{"formula": "TaZr", "sg": "P-3m1", "xc": "PBE", "remark": "without LO-TO splitting", "highest Γ-point phonon frequency [cm-1]": 185}
{"formula": "Cu2Co", "sg": "I4/mmm", "xc": "PBE", "electronic density of states near the Fermi level (within about 0.2 eV) [states/eV per atom]": 0.773, "⟨vF⟩ [10⁵ m/s]": 3.722, "spin polarisation of the electronic states near the Fermi level [%]": -61.27, "largest local spin magnetic moment μ_spin [μB]": 1.603}
{"formula": "Cd3SSe2", "sg": "I-4m2", "xc": "Stillinger-Weber (force field)", "remark": "without LO-TO splitting", "highest Γ-point phonon frequency [cm-1]": 367}
{"formula": "ReSSe", "sg": "P63mc", "xc": "optB88-vdW", "volume [A^3/atom]": 19}
{"formula": "HfSiO4 (hafnium(IV) silicate)", "sg": "P-6m2", "measured": "HfSiO4 (hafnon (zircon type), I41/amd): density 6.97 g/cm³", "xc": "PBEsol", "cell length a [Å]": 5.811, "lattice parameter c [Å]": 9.415, "D_calc [g/cm³]": 3.264, "average nearest-neighbor distance [Å]": 1.698}
{"formula": "CoFeLi2P2", "sg": "P-4m2", "xc": "SCAN", "calculated band gap [eV]": 0.0}
{"formula": "Ni2CoMn", "sg": "Pmmm", "case": "+0.5% uniaxial deformation along [100]", "xc": "MEAM (force field)", "strain energy Es [meV per atom]": 0.179, "σ_uniaxial (tensile > 0) [GPa]": 1.008}
{"formula": "AlBN2", "sg": "P-6m2", "xc": "SCAN", "calculated band gap [eV]": 2.8}
{"formula": "δ-tungsten mononitride", "xc": "r2SCAN", "remark": "without LO-TO splitting", "highest Γ-point phonon frequency [cm-1]": 476}
{"formula": "KNaNb2O6", "sg": "R3m", "case": "+2.4% shear strain between [0001] and [1-100]", "xc": "PBE", "average nearest-neighbor distance [Å]": 2.028, "shortest Na–X distance (X in the first shell) [Å]": 2.537, "longest Na bond length in the first coordination shell [Å]": 2.581}
{"formula": "LuAgS2", "sg": "R-3m", "xc": "vdW-DF", "heat of formation [eV per atom]": -1.5}
{"formula": "Ta2S5", "sg": "Cmmm", "xc": "PBEsol", "compression modulus [GPa]": 81}
{"formula": "W3Ta2Ge2Si8", "sg": "Fmm2", "case": "+3% biaxial strain in (001), no Poisson relaxation", "xc": "optB88-vdW", "electronic density of states near the Fermi level (within about 0.4 eV) [states/eV per atom]": 0.269}
{"formula": "AlInScN3", "sg": "P3m1", "xc": "MACE-MPA-0+D3(BJ) (machine-learned potential)", "arithmetic mean of the Voigt and Reuss shear moduli [GPa]": 120.6, "Young's modulus E in the Hill approximation [GPa]": 306.1, "second-order elastic constant C11 [GPa]": 400.5, "second-order elastic constant C12 [GPa]": 154.5, "second-order elastic constant C13 [GPa]": 115.4, "second-order elastic constant C33 [GPa]": 420.8}
{"formula": "LaMnCoGe2", "sg": "I-4m2", "xc": "PET-OMat-S (machine-learned potential)", "remark": "not the ground state", "volume [A^3/atom]": 18}
{"formula": "PbGe", "sg": "P-3m1", "xc": "PBE", "volume [A^3/atom]": 31}
{"formula": "MnCuCsF5", "sg": "Imma", "xc": "PBE+U", "volume [A^3/atom]": 17}
{"formula": "LiB (lithium monoboride)", "sg": "P63/mmc", "case": "+4.5% shear deformation between [0001] and [1-100]", "xc": "PBE", "electronic density of states near the Fermi level (within about 0.2 eV) [states/eV per atom]": 0.142, "strain energy Es [meV per atom]": 0.485, "tangential stress [GPa]": 0.301}
{"formula": "Cu3Pt2Co3", "sg": "P-4m2", "case": "+0.75% uniaxial deformation along [001]", "xc": "PBEsol", "net spin moment [μB/atom]": 0.7}
{"formula": "InSc2AlN4", "sg": "I4/mmm", "xc": "MACE-MPA-0 (machine-learned potential)", "lowest q = 0 optical phonon frequency ν_opt (minus sign if imaginary) [cm-1]": -167.1}
{"formula": "GaIn2Sc2N5", "sg": "R3m", "case": "+1% equibiaxial strain in (0001)", "xc": "revPBE", "average electron effective mass [m_0]": 0.37}
{"formula": "Cs2Te3", "sg": "Cmc21", "xc": "r2SCAN", "Debye temperature from elastic constants [K]": 109.6}
{"formula": "AlNaCs2Cl6", "sg": "Fm-3m", "xc": "LAK", "volume [A^3/atom]": 27}
{"formula": "WMnC2", "sg": "Amm2", "xc": "revPBE", "electronic density of states near the Fermi level (within about 0.2 eV) [states/eV per atom]": 0.441, "⟨vF⟩ [10⁵ m/s]": 3.887}
{"formula": "Al2CuCo", "sg": "P4/mmm", "xc": "MACE-MPA-0 (machine-learned potential)", "heat of formation [eV per atom]": -0.4}
{"formula": "TiZr2HfSe8", "sg": "Amm2", "xc": "PBE", "remark": "doubtful: the gap is so narrow that the bands may be inverted", "average electron effective mass [m_0]": 1.58}
{"formula": "Cd4SSeTe2", "sg": "Pm", "xc": "MACE-MPA-0 (machine-learned potential)", "volume [A^3/atom]": 32}
{"formula": "HgSiNP", "sg": "P3m1", "xc": "rSCAN", "heat of formation [eV per atom]": 0.1}
{"formula": "FeCaF4", "sg": "I4/mcm", "xc": "PBEsol", "volume [A^3/atom]": 13}
{"formula": "Sr7CaHf8O24", "sg": "Pm-3m", "xc": "MACE-MPA-0 (machine-learned potential)", "lowest q = 0 optical phonon frequency ν_opt (minus sign if imaginary) [cm-1]": -175.7}
{"formula": "NbSi2C3", "sg": "I-4m2", "case": "-2% uniaxial strain along [001]", "xc": "r2SCAN", "volume [A^3/atom]": 12}
{"formula": "SnAgAu2", "sg": "P-6m2", "xc": "r2SCAN", "volume [A^3/atom]": 22}